BaLaZn₂In₂ in P3̄m1 / r²SCAN (remark: doubtful: the cell and its end members may not have kept one structure) / formation energy referenced to the P6/mmm phases of BaLaZn₄ and BaLaIn₄: -75.5 meV atom⁻¹
BaLaZn₃In in P3m1 / r²SCAN (remark: doubtful: the cell and its end members may not have kept one structure) / formation energy referenced to the P6/mmm phases of BaLaZn₄ and BaLaIn₄: -28.2 meV atom⁻¹